DFT results

Formula & Case & Method & Remark & XPS chemical shift ΔE$_b$ of the Ga 2p level relative to its mean in the defect-free film [eV] \\
\hline
amorphous Ga$_2$O$_3$ & Ga atom (neighbours O at 1.87, 1.92, 1.94 and 2.09 Å; H at 1.78 Å; nearest metal Ga at 2.91 Å; 1.78 Å from the defect) at an O vacancy holding one H (charge +1; as H on metal; the missing O was bonded to 3 Ga; nearest metals Ga at 1.8 Å, Ga at 2.2 Å, Ga at 2.3 Å, Ga at 3.1 Å and Ga at 3.6 Å) & r2SCAN ΔSCF & not checked against measurements; a learned potential made the glass; without the cell's charged background, about 0.2 eV higher per unit of positive charge & 0.34 \\
amorphous ternary oxide containing gallium and zinc in a mole ratio of 2 to 1 & Ga atom (neighbours O at 1.83, 1.85 and 1.95 Å; H at 1.52 Å; nearest metal Ga at 2.72 Å; 1.52 Å from the defect) at an O vacancy holding one H (charge -1; as H on metal; the missing O was bonded to 3 Ga; nearest metals Ga at 1.6 Å, Ga at 1.7 Å, Ga at 2.2 Å, Zn at 3.3 Å and Ga at 3.5 Å) & HSE06 ΔSCF on r2SCAN geometries & not checked against measurements; a learned potential made the glass; metals trap two of the electrons; without the cell's charged background, about 0.2 eV higher per unit of positive charge & -0.55 \\